Computed values

Crystal  Symmetry  Case  Method  Remark  Result
hydrogenation of hfac* by H₂O* to hfacH* and OH* on Ir(111)  -  Hhfac: hexafluoroacetylacetone (enol), hfac: hexafluoroacetylacetonate  RPBE//rev-vdW-DF2  a lower minimum lies just before the saddle; the top lies below the separated reactants or products  activation energy Ea (reference: reactants adsorbed separately) 0.22 eV
rutile TiO₂ supercell (8 formula units) containing 1 oxygen vacancy and 2 Ga substituting for Ti  -  lowest-energy configuration found, (110) film under 0% biaxial strain, space group Cm, ideal rutile axes with a ≤ b, single domain at 0 K and constant strain  r2SCAN+rVV10 with PBEsol's Born charges and ε∞  this method missed its lab check; functionals disagree on whether it's polar; for one orientation of the dopants; the cell is polar, so this may be a frozen ferroelectric's response; undoped rutile TiO2 comes out much too soft  effective out-of-plane k value over ±1 MV/cm 88.4; induced OOP polarization at 1 MV/cm (dielectrically stiffer sense) 6.19 μC/cm2; out-of-plane energy storage density at 1 MV/cm (stiffer polarity) 2.90 J/cm³
otherwise adsorbate-free Si(001)-2×1 at +1.5% in-plane strain  -  reaction BH2* → BH* + H* (decomposition of an adsorbed fragment; the group's H moves to a surface Si atom that is three or more bonds from its site, and its B atom bonds to a surface Si atom that is two bonds from its site) at the two atoms of one dimer (Si-BH2 and Si-H), surface supercell of 2.44 nm²  r2SCAN+rVV10  a bare dimer is flat rather than buckled in some state; on this stretched face a flat dimer may be lower; other bonds change too; the surface rearranged as it relaxed  H-Si internuclear distance across the new bond in the optimized product structure 1.49 Å; B-Si internuclear distance across the new bond in the optimized product structure 2.00 Å
3C-SiC  F4̄3m  Au dopant on a Si site (Au_Si), charge q = 0, 2S = 3, n_def = 1×10²⁰ cm⁻³  r2SCAN + T-matrix and Boltzmann transport  this method missed its lab check; leaves out scattering by the defect's spin or reorientation  average mass-only phonon-defect scattering rate at 2 THz 3.9 ns⁻¹; average mass-only phonon-defect scattering rate at 3 THz 54 ns⁻¹; average mass-only phonon-defect scattering rate at 4 THz 800 ns⁻¹; average mass-only phonon-defect scattering rate at 6 THz 130 ns⁻¹; average mass-only phonon-defect scattering rate at 8 THz 64 ns⁻¹; average mass-only phonon-defect scattering rate at 12 THz 63 ns⁻¹
low-density amorphous structure of InGaZnO₄ at 4.75 grams per cubic centimetre  -  O atom (bonded to 1 In, 1 Ga and 1 Zn; to 2 In, 1 Ga and 1 Zn without the defect; 3.82 Å from the defect) at an O vacancy (charge +2; the missing O was bonded to 3 In and 1 Ga; nearest metals In at 2.0 Å, Ga at 2.2 Å, In at 2.4 Å, In at 2.8 Å and Zn at 3.5 Å)  r²SCAN  such values missed their lab check; a learned potential made the glass  ¹⁷O quadrupolar coupling constant C_Q 4.55 MHz; quadrupolar asymmetry 0.47
the reaction RhCl(PF3)2* + H* → Rh(PF3)2* + HCl* on Rh(111) precovered with 12.7 H per nm²  -  1.57 nm² cell  harmonic transition-state theory on RPBE//rev-vdW-DF2  may be too fast, as any rise to the separated fragments isn't counted  common logarithm of the rate constant of the forward reaction in s⁻¹ per site, at 200 °C and unit coverages 4.6; common logarithm of the rate constant of the forward reaction in s⁻¹ per site, at 300 °C and unit coverages 6.3; common logarithm of the rate constant of the forward reaction in s⁻¹ per site, at 400 °C and unit coverages 7.4
zinc-blende SiGe  -  missing Si atom (V_Si), an ordered alloy, charge -2, spin 1, about C3v symmetry, nucleus: Si with 4 Ge at 2.40 Å, 6.2 Å from the atom with the most spin, mean of 3 alike  DD-PBE0 on HSE06 geometries  the ground state is unsure; the isotropic part lacks core polarization  isotropic ²⁹Si hyperfine parameter A_iso -4.24 MHz; anisotropic HF interaction constant b for ²⁹Si (defined by A∥ = a + 2b) -0.68 MHz
hydroxylated monoclinic ZrO2(-111), with 4.5 bridging OH per nm²  -  reaction O-H* + MoO2Cl2 → O-MoO2Cl* + HCl at a full inhibitor layer of ethanol (bound by EtOH + OH* → C2H5O* + H2O; 4.5 per nm²), less one molecule per cell,, 1.33 nm² cell, gas at 10 Pa  transition-state theory on ωB97M-V//r2SCAN+rVV10  not checked against measurements; a higher saddle may lie on the way; an unconfirmed saddle; the separated products may be too high; with estimated vibrations  log10 of the net turnover frequency in s⁻¹ at 250 °C, neglecting competing reactions 4.2; log10 of the net turnover frequency in s⁻¹ at 400 °C, neglecting competing reactions 4.2; log10 of the net turnover frequency in s⁻¹ at 550 °C, neglecting competing reactions 4.1
wurtzite-structure AlN containing 25 at.% magnesium and 8.33 at.% tungsten relative to total cations  -  zero stress, single Al₃₂Mg₁₂W₄N₄₈ SQS, monodomain state  r²SCAN  not checked against measurements  piezoelectric stress constant e33 1.75 C/m²; piezoelectric stress constant e31 -0.51 C/m²; piezoelectric stress constant e15 -0.26 C/m²; substrate-clamped piezoelectric coefficient (e31,f) -1.22 C/m²
clean Ru(0001)  -  (1-ethyl-1,4-cyclohexadiene)(ethylbenzene)ruthenium adsorbed on a full inhibitor layer of pyridine (bound by pyridine → pyridine*; 2.5 per nm²), less one molecule per cell,, supercell area of 1.57 nm²  r2SCAN+rVV10  not checked against measurements  E_ads of the molecule (negative = bound) -1.70 eV
*CHNH₂ → *CNH₂ + *H on Al₃Ti(110) (Al-terminated)  -  -  r2SCAN+rVV10//rev-vdW-DF2  the same calculation in rev-vdW-DF2 missed its lab check  energy barrier for the surface reaction from the adsorbed initial state 0.64 eV
gas-phase dissociative electron attachment e⁻ + RhMe(CO) → RhMe⁻ + CO  -  -  ωB97M-V//ωB97X-D3(BJ)  not checked against measurements  Eth (thermochemical, 0 K) 1.03 eV
a-SiO₂ (4.1 OH/nm²)  -  C atom (in a molecule with no bond to the surface; bonded to 2 C and N) of intact adsorbed aniline, coverage 0.69 × 10¹⁴ cm⁻²  r2SCAN+rVV10  one small patch, and a learned potential made the glass; the surface is metastable, as it has a lower form  C–C bond length 1.39 Å; C–N bond length 1.41 Å; Δz above the uppermost heavy atom of the adsorbate-free surface -1.0 Å
third transition state in the aqueous cleavage of the Ge-O bond of GeF3-OSiH3 (a cluster model of SiGe's oxide) by HCl  -  3 further explicit waters, etchant at 1 mol/L, its parts already together, associative path; at this point: H transfer  B3LYP-D4/C-PCM  -  distance between the central Ge and the leaving O 1.920 Å; abs(ν_imag) 425 cm-1
clean Mo(110)  -  isopropanol adsorbed, at a gas pressure of 10 Pa, in a 1.12 nm² simulation cell  transition-state theory on r2SCAN+rVV10  -  log10 of the fractional coverage of physisorbed or chemisorbed intact molecules in equilibrium with the gas at 250 °C, not counting reactions -1.6
tricarbonyl(1,3-cyclohexadiene)ruthenium adsorbed on amorphous HfO2 with 6.7 OH per nm²  -  coverage 0.84 per nm², intact  r2SCAN+rVV10  one small patch, and a learned potential made the glass  d_min(C_ads-Hf_surf) 3.15 Å; smallest H-acceptor separation among surface-donated O-H···O hydrogen bonds 2.18 Å; largest Ru-C bond length change, adsorbed minus free molecule 0.025 Å